PET-OMAD-S (machine-learned potential) gives the (101) facet of Ti4NbGe3 [I4/mcm] (d_slab = 4.5 Å) a surface energy of 1.9 J/m2.

DFT (PBEsol) predicts that the (110) facet of ZrRuIn [Cmcm] (d_slab = 8.1 Å) has a density of states within about 0.2 eV of the Fermi level of 0.662 states/eV per atom.

HSE06 hybrid DFT predicts that the (010) facet of CdZnO2 [Pna21] (d_slab = 3.4 Å) has an electron affinity of 3.8 eV.

HSE06 hybrid DFT gives Fe_Ni (site 2 of 2) in alpha-NiMoO4 [C2/m] (1/4 substitution) (remark: doubtful) a calculated widest gap near the Fermi level of 1.740 eV. Measurements on undoped NiMoO4 (C2/m) find a band gap of 2.2 eV.

r2SCAN+rVV10 gives the (001) surface of MoCoGe [Pnma] (3.5 Å film) a work function of 4.5 eV.

r2SCAN meta-GGA gives a (110) film of KNa2Sb (about 8 Å thick, with Ag for the outermost Na) a work function of 3.6 eV.

DFT (PBEsol) predicts that Ti5Co4Al [P4/mmm] has a calculated band gap of 0.0 eV.

rev-vdW-DF2 predicts that In7Al28As12S2Sb21 [P1] (near configuration) (remark: doubtful: it includes the strain energy of another functional's geometry) has an interaction energy of the pair (negative for attraction) of -0.105 eV.

HSE06 hybrid DFT gives WTi2SiC4 [Pm] a density of states within about 0.4 eV of the Fermi level of 0.222 states/eV per atom.

r2SCAN meta-GGA predicts that the (11-20) facet of LuCuSi [P63/mmc] (d_slab = 6.1 Å) has a density of states within about 0.2 eV of the Fermi level of 0.776 states/eV per atom.

RPA@PBEsol gives VCrPt2 [P4/mmm] (remark: doubtful: it includes the strain energy of another functional's geometry) an energy of mixing from VPt and CrPt in the P4/mmm structure of -64.19 meV/atom.

HSE06 hybrid DFT gives the (10-10) surface of MnCu4In [P63mc] (4.2 Å film) a work function of 4.1 eV.

SevenNet-l3i5 (machine-learned potential) predicts that Te substituting for S (site 2 of 3) in La3CuSiS7 [P63] (1 in 14) has a substitution energy of 1.4 eV.

r2SCAN meta-GGA predicts that V_C⁰ (5-fold site) in CsNaC2 [Pbcm] (simulation box of 32 atoms) (remark: doubtful: differences from other cells or methods may come from unequal k-meshes, smearings or other settings) has a largest spin moment on one atom of 1.464 μB.

DFT-LDA gives the (010) facet of YAgSnTe3 [P21/m] (d_slab = 8.5 Å) an electron affinity of 4.6 eV.

HSE06 hybrid DFT predicts that Cd substituting for Ag (14-fold site) in Mg4Au2Ag3 [P-3m1] (1 in 12) (remark: doubtful) has a density of states within about 0.4 eV of the Fermi level of 0.229 states/eV per atom.